Computed values

When tetragonal BaTiO3 (100)/orthorhombic InGaN2 (100) [wurtzite (11-20)] is calculated with r2SCAN+rVV10 with HSE06 band edges, the barrier height for holes going from BaTiO3 to InGaN2 is -1.24 eV and the barrier height for electrons going from InGaN2 to BaTiO3 is 0.454 eV. We ran r2SCAN+rVV10 with HSE06 band edges on R-3c AlF3(11-20) on Fm-3m SrF2(110), fit 2 and found that its barrier height for holes going from AlF3 to SrF2 is -2.95 eV and its barrier height for electrons going from SrF2 to AlF3 is -1.27 eV.